Task: estimate the SevenNet-0 (machine-learned potential) result for RuPdIr₂Ge₄ (Pm, No. 6) (remark: doubtful: it relaxed to a cell whose proportions differ from the given one's by over 8%; without LO-TO splitting).
Answer: highest Γ-point phonon frequency 214 1/cm

Task: estimate the r²SCAN+D3(BJ) result for MoSSe (P-6m2) (P-6m2 order with 30% unlike pairs).
Answer: V/N 19.1 Å^3/atom

Task: estimate the r²SCAN+D3(BJ) result for Sn₅S₇Se₃ (P3m1, No. 156) (P3m1 ordering, 20% unlike pairs).
Answer: energy relative to the P3m1 ordering with 30% unlike pairs 0.158 meV per atom

Q: What does PBEsol give for Cd₃Hg₃S₄Se₂ (Cm, No. 8) ([100] axis strained by +1.6%, remaining dimensions unchanged)?
A: The calculated band-gap energy is 0.00 eV.

In the lab, Si3N4 (amorphous) shows a band gap of 5.0 eV (stoichiometric).
Q: What does HSE06@PBE give for willemite-II Si3N4 (I-43d)?
A: The calculated band-gap energy is 5.54 eV.

Q: What does rev-vdW-DF2 give for SnCdTe₂ (P-6m2, No. 187) (P = 4 GPa)?
A: The density of electronic states g(E) within roughly 0.2 eV on either side of the Fermi level is 0.481 states/eV per atom.

Task: estimate the PET-OMat-S (machine-learned potential) result for WNbAl₁₀ (P312, No. 149) (-2% [0001] uniaxial strain).
Answer: strain energy 4.238 meV per atom and tension-positive uniaxial stress -4.280 GPa

Task: estimate the LDA result for TlIn2P3 (I-4m2) (remark: doubtful).
Answer: modulus of rigidity (Hill average) 28.82 GPa, modulus of elasticity (Hill average) 75.45 GPa, stiffness matrix element C11 110.4 GPa, stiffness matrix element C12 35.13 GPa, stiffness matrix element C13 52.89 GPa and stiffness matrix element C33 90.74 GPa

Q: What does LDA give for TiMoSi2 (Pmm2) (-1.5% biaxial strain in the (001) plane)?
A: The V/N is 13.9 Å^3/atom.

Task: estimate the SevenNet-l3i5 (machine-learned potential) result for ZrOSe (P2₁3, No. 198).
Answer: lowest ω_opt(Γ) (< 0 if imaginary) 112.6 1/cm

Q: What does vdW-DF2 give for Fe3Co4PtPd4 (Pmm2) (-2.25% biaxial strain in the (010) plane, other dimensions held)?
A: The density of electronic states g(E) within roughly 0.4 eV on either side of the Fermi level is 0.765 states/eV per atom, the spin polarisation in the vicinity of the Fermi level is -55.77 % and the largest atomic spin magnetic moment is 2.879 μB.

Task: estimate the PBE+D4 result for a 2D form of CaZnCl₄ (biaxial strain ε∥ = +3%).
Answer: ionization potential 7.98 eV

Task: estimate the PBE result for In4Te2SeS (Cm) (-1.5% biaxial strain in the (100) plane).
Answer: strain energy 2.183 meV per atom and mean biaxial stress (tension positive) -0.754 GPa

Q: What does PBE give for hafnium germanate (Cmmm, No. 65)?
A: The static εr is 22.0.

Task: estimate the SevenNet-l3i5 (machine-learned potential) result for HfZrTiN3 (I4mm) (+1.5% biaxial strain in the (100) plane).
Answer: V/N 11.5 Å^3/atom

Task: estimate the revPBE result for LaYAl2O6 (R32).
Answer: conduction-band effective mass 1.33 m_e